DFT results

When tetragonal Ba2BiTaO6 (P4/mmm, #123) is calculated with GGA-PBEsol, the formation energy from the elements is -2.5 eV atom⁻¹.
When hexagonal Cd3B2Pb3C2 (P-6m2, #187) is calculated with AM05, the formation energy from the elements is 1.2 eV atom⁻¹.
When hexagonal B6N5P (P-62m, #189) is calculated with rev-vdW-DF2, the formation energy from the elements is -0.9 eV atom⁻¹.
When rhombohedral ordered MgS0.5Se0.5 (R3m, #160) is calculated with GGA-PBE, the formation energy from the elements is -1.3 eV atom⁻¹.